Computed values

Q: What does r2SCAN+rVV10 give for the reaction Si-O + H2 → Si-H + H-O of one molecule with one Si-O bond in ordinary-density a-SiO<sub>2</sub> constructed with a bond-switching algorithm (attack on Si bonded to 4 O, cleaving one typical 1.62 Å bond to O that bridges 2 Si at 127°) (remark: this method missed its lab check on reaction energies; the glass is a bond-switching model)?
A: The reaction Gibbs energy at 25 °C and 1 bar partial pressure of each gas is 2.25 eV, the reaction Gibbs energy at 400 °C and 1 bar partial pressure of each gas is 2.70 eV and the reaction Gibbs energy at 900 °C and 1 bar partial pressure of each gas is 3.31 eV.

Q: What does PBEsol on HSE06 geometries give for Sn on Hf's site next to Sn on Hf's site in monoclinic HfO2 (space group P21/c) (charge -1, spin 1/2, about C1 symmetry, nucleus: O with 2 Sn at 2.05 to 2.43 Å and 2 Hf at 2.16 to 2.22 Å, 2.43 Å from the atom with the most spin) (remark: this charge is never the stable one)?
A: The a<sub>iso</sub>(¹⁷O) is -76.1 MHz, the ¹⁷O anisotropic HFCC A<sub>aniso</sub> (A∥ = A<sub>iso</sub> + 2A_aniso) is -4.73 MHz, the ¹⁷O nuclear quadrupole coupling e²Qq/h is -3.46 MHz and the Voronoi atomic spin population ρ is 0.052 electrons.